Simulation summary

Within DFT-r2SCAN, layered LiCrO2 (R-3m) (-0.8% uniaxial strain along [0001]) (remark: not the ground state) is found to have a me* of 1.17 m₀.